Calculated properties

Task: estimate the transition-state theory on HSE06-D3(BJ)//r²SCAN+rVV10 result for the reaction [C2H5O]* + Mo(NtBu)2(NMe2)2 → NMe2* + [C2H5O]Mo(NtBu)2(NMe2) (Mo(NtBu)2(NMe2)2 = bis(tert-butylimido)bis(dimethylamido)molybdenum) at a full inhibitor layer of ethanol (bound by EtOH + OH* → C2H5O* + H2O; 5.4 per nm²) on amorphous Al2O3 with 7.2 OH per nm² (1.11 nm² cell, gas at 10 Pa) (remark: not checked against measurements; crowded by its periodic images; from a constrained structure, not a true saddle; one patch of a glass that a learned potential made; the constraint may raise the top; the products lie above the transition state; the slab has a lower form; with estimated vibrations).
Answer: Arrhenius activation energy of the surface reaction starting from the adsorbed state at 250 °C 2.05 eV and log10(k/s⁻¹) from the adsorbed state at 250 °C -9.6

Task: estimate the transition-state theory on optB88-vdW//r²SCAN+rVV10 result for the reaction O-H* + HfCl4 → O-HfCl3* + HCl at a full inhibitor layer of pivalic acid (bound by tBuCOOH + OH* → C5H9O2* + H2O; 2.8 per nm²) on amorphous SiO₂ with 4.1 OH per 100 Å² of surface (1.45 nm² supercell, gas pressure 10 Pa) (remark: not checked against measurements; one patch of a glass that a learned potential made; the slab has a lower form; with estimated vibrations).
Answer: Arrhenius activation energy of the surface reaction starting from the adsorbed state at 250 °C 0.56 eV, log10(k/s⁻¹) from the adsorbed state at 250 °C 7.7, common logarithm of the rate coefficient for the reverse process (per second) at 250 °C 11.6 and log10 of the reaction probability per impingement at T = 250 °C 0.0

Task: estimate the transition-state theory on HSE06-D3(BJ)//r²SCAN+rVV10 result for the reaction O-H* + SnCl4 → O-SnCl3* + HCl on amorphous Si2N2O with 1.7 NH2, 3.4 OH and 3.4 NH per nm² (1.18 nm² cell, gas at 10 Pa) (remark: r2SCAN+rVV10 missed its lab check on sticking probabilities; its edge-sharing tetrahedra may be unusually reactive; one patch of a glass that a learned potential made; the slab has a lower form; with estimated vibrations).
Answer: Arrhenius activation energy of the surface reaction starting from the adsorbed state at 250 °C 0.84 eV, log10(k/s⁻¹) from the adsorbed state at 250 °C 4.4, common logarithm of the rate coefficient for the reverse process (per second) at 250 °C 11.4 and log10 of the reaction probability per impingement at T = 250 °C -2.1

Task: estimate the transition-state theory on rev-vdW-DF2//r²SCAN+rVV10 result for the reaction MoCl5 → MoCl4* + Cl* at a full inhibitor layer of butanal (bound by butanal → C4H7O* + ½ H2; 3.8 per nm²), less one molecule per cell, on bare Ru(0001) slab (1.57 nm² supercell, gas pressure 10 Pa) (remark: not checked against measurements; from a constrained structure, not a true saddle; the inhibitors move aside, over an unknown barrier; with estimated vibrations).
Answer: Arrhenius activation energy of the surface reaction starting from the adsorbed state at 400 °C 0.24 eV, log10(k/s⁻¹) from the adsorbed state at 400 °C 11.4, common logarithm of the rate coefficient for the reverse process (per second) at 400 °C 11.7 and lg(rf / s⁻¹) per site, reverse reaction excluded, T = 400 °C 4.1